Simulation summary

Calculations on rhombohedral Bi3InO6 in No. 148 with r²SCAN+rVV10 yield a net magnetic moment of 0.00 μB per atom.
With r²SCAN+rVV10, we obtain for tetragonal LiY2AgTe4 in No. 81 a net magnetic moment of 0.00 μB per atom.